Calculated properties

r2SCAN meta-GGA predicts that Ba2Pt4CuGe3 (space group P-4m2, #115) has a lightness in the CIE L*a*b* color space of 75, a CIELAB a* of -4, a b* value of 7 and a C* of 8.
r2SCAN meta-GGA predicts that BaAgZn (space group P-6m2) has a lightness in the CIE L*a*b* color space of 85, a CIELAB a* of 1, a b* value of 3 and a C* of 3.
r2SCAN meta-GGA gives Sr2Ag4In3Al (space group P-4m2) a lightness in the CIE L*a*b* color space of 89, a CIELAB a* of -5, a b* value of 15 and a C* of 16.
r2SCAN meta-GGA gives RuZnSn4 (space group I4/mcm, #140) a lightness in the CIE L*a*b* color space of 82, a CIELAB a* of -2, a b* value of 1 and a C* of 2.
r2SCAN meta-GGA predicts that Ag3Ga4 (space group C2/m, #12) has a lightness in the CIE L*a*b* color space of 90, a CIELAB a* of -1, a b* value of -1 and a C* of 1.
r2SCAN meta-GGA gives PaFeSi (space group Cmcm, #63) a lightness in the CIE L*a*b* color space of 78, a CIELAB a* of 0.00, a b* value of 0.00 and a C* of 0.00.
r2SCAN meta-GGA gives CaRhIn4 (space group Pmma, #51) a lightness in the CIE L*a*b* color space of 84, a CIELAB a* of -1, a b* value of 3 and a C* of 3.
r2SCAN meta-GGA predicts that TiV2Au (space group P4_2/mmc, #131) has a lightness in the CIE L*a*b* color space of 82, a CIELAB a* of -1, a b* value of 4 and a C* of 4.
r2SCAN+rVV10 gives La3AlSe2 (space group Immm, #71) a lightness in the CIE L*a*b* color space of 67, a CIELAB a* of 2, a b* value of 10 and a C* of 11.
r2SCAN meta-GGA predicts that Ca3YHf2As6 (space group C2/m) has a lightness in the CIE L*a*b* color space of 70, a CIELAB a* of -6, a b* value of 11 and a C* of 13.
r2SCAN meta-GGA gives Ba2Pd6AlAs (space group R-3m, #166) a lightness in the CIE L*a*b* color space of 76, a CIELAB a* of 0.00, a b* value of 0.00 and a C* of 1.
r2SCAN+rVV10 gives NbBS (space group P-3m1) a lightness in the CIE L*a*b* color space of 71, a CIELAB a* of -1, a b* value of 1 and a C* of 2.
r2SCAN meta-GGA gives Sr2Pd4InGe3 (space group P-4m2, #115) a lightness in the CIE L*a*b* color space of 86, a CIELAB a* of -4, a b* value of 17 and a C* of 17.
r2SCAN meta-GGA gives Y5ScAl6 (space group Immm, #71) a lightness in the CIE L*a*b* color space of 82, a CIELAB a* of -1, a b* value of 1 and a C* of 1.
r2SCAN meta-GGA predicts that YSc2RhGa3Ge2 (space group Amm2, #38) has a lightness in the CIE L*a*b* color space of 76, a CIELAB a* of 2, a b* value of -4 and a C* of 5.
r2SCAN meta-GGA predicts that CaCoRuP2 (space group I-4m2, #119) has a lightness in the CIE L*a*b* color space of 75, a CIELAB a* of -3, a b* value of 3 and a C* of 4.
r2SCAN meta-GGA predicts that ScZrZnGa (space group F-43m, #216) has a lightness in the CIE L*a*b* color space of 78, a CIELAB a* of 5, a b* value of 3 and a C* of 6.
r2SCAN meta-GGA predicts that Sc3IrO (space group Pm-3m, #221) has a lightness in the CIE L*a*b* color space of 73, a CIELAB a* of 2, a b* value of -3 and a C* of 4.
r2SCAN meta-GGA predicts that ScNi5Al2 (space group I4/mmm, #139) has a lightness in the CIE L*a*b* color space of 81, a CIELAB a* of -2, a b* value of 5 and a C* of 5.
r2SCAN meta-GGA predicts that TaMoPt2 (space group I4/mmm, #139) has a lightness in the CIE L*a*b* color space of 82, a CIELAB a* of 0.00, a b* value of 1 and a C* of 1.
r2SCAN meta-GGA gives Hf2ZrZn (space group P2/m, #10) a lightness in the CIE L*a*b* color space of 79, a CIELAB a* of -1, a b* value of -1 and a C* of 1.
r2SCAN meta-GGA predicts that La2Pt8Sn (space group Amm2, #38) has a lightness in the CIE L*a*b* color space of 80, a CIELAB a* of 1, a b* value of 5 and a C* of 5.
r2SCAN meta-GGA gives HfRuPt2 (space group P4/mmm, #123) a lightness in the CIE L*a*b* color space of 75, a CIELAB a* of 1, a b* value of -6 and a C* of 6.
r2SCAN meta-GGA predicts that YbPb3 (space group Pm-3m) has a lightness in the CIE L*a*b* color space of 92, a CIELAB a* of 2, a b* value of 2 and a C* of 3.
r2SCAN meta-GGA predicts that Ni2Pt3Cu (space group P4/mmm, #123) has a lightness in the CIE L*a*b* color space of 85, a CIELAB a* of 2, a b* value of 3 and a C* of 4.
r2SCAN meta-GGA gives YCoIn4Ga (space group P4/mmm) a lightness in the CIE L*a*b* color space of 84, a CIELAB a* of -3, a b* value of 1 and a C* of 3.
r2SCAN meta-GGA predicts that Rh3Ir (space group I4/mmm, #139) has a lightness in the CIE L*a*b* color space of 92, a CIELAB a* of -1, a b* value of 3 and a C* of 3.
r2SCAN+rVV10 gives Y8SiTe3S3 (space group R-3m, #166) a lightness in the CIE L*a*b* color space of 67, a CIELAB a* of 2, a b* value of 10 and a C* of 10.
r2SCAN meta-GGA predicts that Hf3SnC (space group Cmcm, #63) has a lightness in the CIE L*a*b* color space of 73, a CIELAB a* of 3, a b* value of 4 and a C* of 5.
r2SCAN meta-GGA predicts that Ca4MgGa3 (space group P4/mmm) has a lightness in the CIE L*a*b* color space of 80, a CIELAB a* of 1, a b* value of -5 and a C* of 5.
r2SCAN meta-GGA predicts that ZrIr4Sn6 (space group I-42m) has a lightness in the CIE L*a*b* color space of 71, a CIELAB a* of -3, a b* value of -5 and a C* of 6.
r2SCAN meta-GGA gives Pr3Si2 (space group P4/mbm, #127) a lightness in the CIE L*a*b* color space of 73, a CIELAB a* of 2, a b* value of 4 and a C* of 4.